With ωB97X-D3(BJ), we obtain for the transition state of the gas-phase ligand exchange SiHCl2CH2CH3 + Zn(C2H5)2 → SiHCl(CH2CH3)2 + Zn(C2H5)Cl (singlet path) an interatomic distance R(Zn-Cl) of the incipient bond of 2.56 Å and a Mayer bond order (MBO) of the Zn–Cl bond being formed of 0.31.